First-principles data

SCAN run on alpha-PbO2-type SnO2 finished: median energy of the optical transitions = 9.566 eV
HSEsol run on trigonal Al3 Co2 [P-3m1] finished: computed band gap = 0.00 eV
r²SCAN run on trigonal Mo2 Ru3 [P3m1], +1.5% uniaxial strain along [0001] finished: volume = 14.5 Å³/atom
GGA-PBEsol run on orthorhombic Cu3 Ni3 V2 [Pmmm], +3.6% uniaxial strain along [010], other dimensions held finished: mean distance to the nearest neighbour = 2.518 Å, shortest distance from Cu to its first shell of neighbours = 2.524 Å, longest distance from Cu to its first shell of neighbours = 2.672 Å
LAK run on trigonal Mo1 Nb2 O6 [P-31m] finished: density of states within about 0.2 eV of the Fermi level = 0.711 states/eV per atom
GGA-PBEsol run on monoclinic Be1 Cd1 Hg1 Se3 [Cm] (remark: without LO-TO splitting) finished: highest zone-center phonon = 488 cm-1
GGA-PBEsol run on orthorhombic ordered Sn0.5Ge0.5O2 [Cmmm] finished: shear modulus (Hill average) = 105.2 GPa, Young's modulus (Hill average) = 270.5 GPa, Poisson's ratio (Hill average) = 0.286, longitudinal speed of sound in a polycrystal = 7.320 km/s, transverse speed of sound in a polycrystal = 4.008 km/s
r2SCAN+rVV10 run on Ni5In2 [Cccm], -1.5% biaxial strain in the (001) plane finished: volume = 12.9 Å³/atom
PET-OMat-S (machine-learned potential) run on orthorhombic Al1 Co1 Ru1 Ti1 [Pmmm] finished: bulk modulus = 191 GPa
GGA-PBEsol run on tetragonal Hf2 Nb1 O8 Y1 [I-4m2] finished: formation energy = -3.04 eV/atom
GGA-PBEsol run on tetragonal B2 Mn5 Sn1 [I4/mcm] finished: volume = 11.2 Å³/atom
r²SCAN run on Ca6Cd2N [Fm-3m], +0.5% biaxial strain in the (111) plane finished: volume = 28.8 Å³/atom